First-principles data

PBE0@PBE run on SbInSeTe2 (R3m), sheet, 1 layer finished: theoretical Eg^dir = 1.914 eV
HSE06 run on Ti5GeSi2 (Fmmm), Sn substituting for Si, 1 in 8 (remark: doubtful: it includes the strain energy of another functional's geometry) finished: substitution energy E_sub = 1.99 eV
r²SCAN run on (001) Co₄GaSe₈ surface (No. 216), 15.0 Å thick film finished: theoretical bandgap energy = 0.00 eV
HSE06 run on In3Al2Sb5 (I-4m2) finished: theoretical bandgap energy = 0.95 eV
r2SCAN+SOC run on NaPdTl₂F₆ (No. 139), neutral interstitial Pd (Pdᵢ), 30-atom supercell, elemental reference states (remark: doubtful: it includes the strain energy of another functional's geometry) finished: ΔEf = 1.37 eV
PBEsol run on Hg5ZnS3Se3 (P3m1), Sb substituting for S (site 3 of 3), 1 in 9 finished: substitution energy E_sub = 1.78 eV
HSE06 run on CsCl-type CaPd (Pm-3m), (110) surface, 9.8 Å film (remark: doubtful: it includes the strain energy of another functional's geometry) finished: E_surf = 0.71 J m-2
PBEsol run on Ni2CuIn2 (P-3m1) finished: near-Fermi-level density of states (DOS, window half-width ≈ 0.4 eV) = 0.578 states/eV per atom
r²SCAN run on (010) NiCu₅ surface (No. 38), 3.8 Å thick film finished: near-Fermi-level density of states (DOS, window half-width ≈ 0.2 eV) = 0.414 states/eV per atom, DOS spin polarization near EF = -13.74 %, max. atomic spin moment ms = 0.648 μ_B
r2SCAN+SOC run on (100) NbIr surface (No. 51), 13.7 Å thick film finished: E_vac − EF = 4.26 eV
LDA run on SrCa₂Ir (No. 63), neutral Sr on the Ca site (SrCa), 24-atom supercell, elemental reference states (remark: doubtful: it includes the strain energy of another functional's geometry) finished: ΔEf = 0.11 eV
r²SCAN run on TiCrCo₂ (No. 123), neutral Ti vacancy (VTi), 32-atom supercell (remark: doubtful) finished: average nearest-neighbor outward relaxation at the defect site = 0.023 Å, largest atomic shift in the host crystal = 0.119 Å